{"formula": "gallium(III) nitride (GaN)", "case": "P dopant on a N site adjacent to interstitial F, charge -1, atom: P with 4 Ga at 2.15 to 2.25 Å and 1 F at 2.37 Å, part of the defect", "xc": "PBEsol ΔSCF on r²SCAN geometries", "remark": "such values missed their lab check, which had only other elements", "ΔE_B(P 2p) relative to P_Ga (q = +2) [eV]": -6.29}
{"formula": "a Si dangling bond (backed by two C and one N) near the interface of nitrided SiO2 on 4H-SiC(11-20)", "case": "0.7 Å into the 4H-SiC from interface 2", "xc": "r²SCAN", "remark": "one site in one model; shallow levels aren't counted", "lowest-formation-energy charge state with the Fermi level at the valence band edge of 4H-SiC [e]": 1, "stable charge state at the CBM of 4H-SiC [e]": -1}
{"formula": "a-Al2O3 (7.2 OH/nm²)", "case": "reaction [C2H2N3]H* + MoCl5 → [C2H2N3]MoCl4* + HCl at a full inhibitor layer of 1,2,4-triazole (bound by triazole + OH* → C2H2N3* + H2O; 2.7 per nm²), surface cell area 1.11 nm², p = 10 Pa", "xc": "transition-state theory on optB88-vdW//r²SCAN+rVV10", "remark": "not checked against measurements; one patch of a glass that a learned potential made; the slab has a lower form; with estimated vibrations", "log₁₀ of the net reaction rate per surface site (s⁻¹) at 250 °C, side reactions ignored": -13.3, "log₁₀ of the net reaction rate per surface site (s⁻¹) at 400 °C, side reactions ignored": -8.2, "log₁₀ of the net reaction rate per surface site (s⁻¹) at 550 °C, side reactions ignored": -6.7}
{"formula": "cubic boron nitride (BN)", "sg": "No. 216", "case": "Si dopant on a B site adjacent to a missing N atom, charge +2, atom: N with 3 B at 1.56 to 1.59 Å and 1 Si at 1.74 Å, 1.7 Å from the defect", "xc": "PBEsol ΔSCF on r²SCAN geometries", "remark": "such values missed their lab check", "N 1s binding energy shift with respect to the pristine bulk [eV]": 1.25}
{"formula": "the reaction MoO2Cl* → MoOCl* + O* on Mo(111)", "xc": "harmonic transition-state theory on RPBE//rev-vdW-DF2", "log10 of the rate constant of the forward reaction in s⁻¹ at 200 °C": 6.8, "log10 of the rate constant of the forward reaction in s⁻¹ at 300 °C": 8.0, "log10 of the rate constant of the forward reaction in s⁻¹ at 400 °C": 8.8, "log10 of the reverse rate constant in s⁻¹ at 300 °C, per site at unit coverages": 11.1}
{"formula": "Pt", "sg": "Fm-3m", "case": "Au on Pt's site at the top of the slip by 1/6[11-2] on (111)", "xc": "PBEsol on r²SCAN geometries", "remark": "not checked against measurements", "ΔE_seg (site adjacent to the fault plane, nearest position, negative = segregation favored) [eV]": -0.065}
{"formula": "AlN", "sg": "P63mc", "case": "ordered alloy with Ge on 1 of 8 Al sites, wurtzite structure, neutral Al7GeN8 cell of symmetry P3m1, in shear on (10-10) along [-12-10], other stresses relaxed", "xc": "PBEsol", "shear component of the Cauchy stress at an imposed shear strain of 21% [GPa]": 14.5, "shear component of the Cauchy stress at an imposed shear strain of 24.5% [GPa]": 14.9, "shear component of the Cauchy stress at an imposed shear strain of 26.2% [GPa]": 14.6, "shear component of the Cauchy stress at an imposed shear strain of 28% [GPa]": 14.1}
{"formula": "reaction AlH(EtCp)* → Al(EtCp)* + H* on Al-terminated RuAl(100)", "xc": "RPBE//rev-vdW-DF2", "remark": "the top lies below the separated reactants or products", "activation energy from the adsorbed reactant [eV]": 0.25}
{"formula": "the gas-phase dissociative ionization e⁻ + SnF4(NHMe2) → SnF3(NHMe2) + F⁺ + 2 e⁻", "xc": "PBE0-D3(BJ)//ωB97X-D3(BJ)", "remark": "not checked against measurements", "thermodynamic threshold energy at 0 K [eV]": 22.06}
{"formula": "gaseous BH(NEt2)", "case": "name: (diethylamido)hydridoboron", "xc": "ωB97M-V//ωB97X-D3(BJ)", "remark": "the ion is at best metastable", "B 2p character of the excess-electron orbital in the relaxed anion [%]": 64, "B 2s character of the excess-electron orbital in the relaxed anion [%]": 23, "fraction of the excess-electron orbital not spanned by the occupied free-atom shells at the anion equilibrium geometry [%]": 6, "RMS orbital radius of the additional electron in the relaxed negative ion [Å]": 1.9}
{"formula": "a single Rh adatom at an A step (with a square microfacet), with Mn in every second site of its edge, of Rh(111)", "xc": "transition-state theory on RPBE with PBEsol's prefactor", "remark": "the same calculation in r2SCAN+rVV10 missed its lab check on barriers; the adatom is metastable, as it's lower once it enters or rearranges the surface; the added element's arrangement is assumed", "per-path rate constant for hopping along the foot of the step at 25 °C [s⁻¹]": 1.5, "per-path rate constant for hopping along the foot of the step at 100 °C [s⁻¹]": 500, "per-path rate constant for hopping along the foot of the step at 250 °C [s⁻¹]": 390000, "per-path rate constant for hopping along the foot of the step at 400 °C [s⁻¹]": 1.6e+07}
{"formula": "decomposition of chemisorbed or physisorbed CH3C(CH)NCHCHNC(CH2)CH3 to surface-bound CH3C(CH)NCHCHNC(CH)CH3 and H on Al/Ni-terminated NiAl(110)", "xc": "harmonic transition-state theory on optB88-vdW//rev-vdW-DF2", "remark": "the same calculation in rev-vdW-DF2 missed its lab check on barriers", "log10 of the rate constant of the forward reaction in s⁻¹ at 200 °C": 9.5, "log10 of the rate constant of the forward reaction in s⁻¹ at 300 °C": 10.1, "log10 of the rate constant of the forward reaction in s⁻¹ at 400 °C": 10.6, "log10 of the reverse rate constant in s⁻¹ at 300 °C, per site at unit coverages": 8.3}